First-principles data

When the initial uptake of HfCl4 after the inhibitor acetylacetone (enol) (100 Pa; a full layer wherever it stays) on bare Cu(111) surface relative to amorphous TiO₂ with 4.1 OH nm⁻² (P_prec = 10 Pa) is calculated with transition-state theory on r2SCAN+rVV10 (no better than guessing on published processes) (remark: this method missed its lab check on sticking probabilities; first steps on ideal surfaces, not a film's selectivity; one patch of a glass that a learned potential made; this approach missed its lab check on selectivity; uptake on Cu(111) may be too high), the log10 of the Cu(111)/TiO₂ uptake rate ratio at 150 °C is 0.0.